Simulation summary

1. YHg (space group Pm-3m): DFT (r2SCAN) (remark: without LO-TO splitting) highest Γ-point phonon frequency 98 cm^-1
2. Heusler LiPd2Ge (space group Fm-3m, No. 225): DFT-LDA electronic density of states near the Fermi level (within about 0.2 eV) 0.458 states/eV per atom, mean Fermi speed 6.966 10⁵ m/s
3. Bi2Te2S, ultrathin sheet, +2.4% uniaxial strain along the shortest lattice vector: PW91 directionally averaged hole effective mass (harmonic mean) 0.270 m₀
4. ordered In0.25Ga0.75P (space group R3m, No. 160), [1-100] axis strained uniaxially by +1.2%: DFT (PBE) atomic volume 22 Å³ per atom